DFT results

HSE run on CdHg4ZnS6 (Cm), (010) surface, 12.2 Å film finished: surface energy = 0.21 J/m^2
GGA-PBEsol run on In5Sn2 (C2/m) (remark: doubtful) finished: N(E) within ~0.2 eV of EF = 0.444 states/eV per atom
r²SCAN run on Ca4Zn3In (I4/mmm) finished: unit-cell edge length a = 5.268 Å, c lattice constant = 14.69 Å
OFR2 run on ZrNbGe2Sb2 (P4mm), neutral niobium antisite on the zirconium site, 24-atom cell finished: N(E) within ~0.4 eV of EF = 0.311 states/eV per atom
SevenNet-0 (machine-learned potential) run on Ti2CoNi (Amm2) (remark: doubtful: the cell and its end members may not have kept one structure) finished: formation energy referenced to the Cmcm phases of TiCo and TiNi = 6.393 meV per atom
rMS-RPBEl run on dihafnium silicide (I4/mcm) finished: N(E) within ~0.4 eV of EF = 0.447 states/eV per atom
BEEF-vdW run on PtCu4 (I4/mmm), (110) facet, 7.7 Å film finished: N(E) within ~0.2 eV of EF = 0.377 states/eV per atom
r²SCAN run on Sr8ZnAg (Cmmm) finished: volume per atom = 44.8 Å^3/atom
PET-MAD-S 1.6 (machine-learned potential) run on Sr2AuAl (R3m) finished: volume per atom = 35.6 Å^3/atom
HSEsol run on Sn6Ge5Si (P3m1), neutral germanium vacancy (site 1 of 5), 36-atom cell finished: N(E) within ~0.4 eV of EF = 0.186 states/eV per atom
GGA-PBEsol run on Ru2Cu7PtAl4 (Amm2) finished: N(E) within ~0.4 eV of EF = 0.648 states/eV per atom, highest zone-center phonon frequency of the computed cell = 369.4 1/cm, formation energy referenced to the I4mm phases of RuCu4Al2 and RuPt4Al2 = -49.54 meV per atom
r2SCAN+D3(BJ) run on Mg6In2N (P4/mmm) finished: N(E) within ~0.4 eV of EF = 0.287 states/eV per atom